DFT results

crystal, symmetry, functional, result
AlPd6W, #123, r2SCAN meta-GGA, site moments (W) 0.43 μB
La6P3SeS2, #12, r²SCAN+rVV10, states at the Fermi level 0.37 per eV per atom
IrYSi, #14, r2SCAN meta-GGA, resistivity times mean free path along worst axis 59.6 ×10⁻¹⁶ Ω m²
C12H14Br2N2PdS, P-1, r²SCAN+rVV10, volume 10.8 Å³ per atom